DFT results

C-doped Σ19 (116)[11̄0] symmetric tilt grain boundary of bcc Mo, interstitial solute, N/A = 1.63 nm⁻² | r2SCAN meta-GGA | smallest distance between an carbon atom and any molybdenum atom: 2.13 Å | Bader partial charge on the C solute: -1.53 e | extra boundary-normal displacement of the grains compared with the clean boundary (positive = expansion): 0.01 Å